Computed values

Task: estimate the r2SCAN on r2SCAN+rVV10 geometries result for a Hf atom (in C8H25HfN4; bonded to 4 N, and to O and N of the surface) of reacted Hf(NMe2)4 (turned into C8H25HfN4 (with H from the slab, on N and O)) on aminated monoclinic HfO2(001), with 3.8 bridging NH2 and 3.8 bridging OH per nm² (coverage 0.95 per nm²) (remark: the surface is metastable, as it has a lower form; other products may be lower).
Answer: Bader charge of Hf (ground state) 2.48 e, Bader charge of Hf (with the core hole, counting its charge) 2.50 e and adsorbate's gain of Bader electrons with the core hole (which overstates the charge transfer) 0.25

Q: What does r2SCAN give for Mg on the Zr site neighboring Hf on the Zr site in baddeleyite (zirconium oxide) (charge 0, atom: Hf with 7 O at 2.05 to 2.26 Å, part of the defect)?
A: The Bader charge of Hf (ground state) is 2.65 e.

Q: What does r2SCAN give for a Hf atom (bonded to 6 O at 2.05 to 2.40 Å and 1 N at 2.09 Å; 2.1 Å from the defect's centre; 2.8 Å into the orthorhombic Hf0.5Zr0.5O2 from the electrode's outer plane that the polarization points towards) at an O vacancy (1.5 Å outside the electrode's outer plane that the polarization points towards) in a stack of TiN(111)–orthorhombic Hf0.5Zr0.5O2–TiN(111) sandwich structure with its oxygen content raised by 5.6 atoms/nm² (remark: one small model of the interface; the oxide has a head-to-head domain wall; includes a wider rearrangement of the stack; atoms move off their sites)?
A: The Bader charge of Hf (ground state) is 2.59 e and the gain of electrons on the atom with a core hole (in the bands within about 1 eV of the Fermi level) is 0.55.

Q: What does r2SCAN give for Hf diffusing by the vacancy mechanism in WC (tungsten carbide) in P-6m2, #187 (on the W sublattice, in a pair with one W vacancy)?
A: The Bader charge of Hf (at the transition state) is 1.93 e, the magnetic moment of Hf (at the transition state) is 0 μB, the relaxation volume (at the transition state) is 4.6 Å³, the shortest Hf-C distance (at the transition state) is 2.22 Å and the shortest Hf-W distance (at the transition state) is 2.85 Å.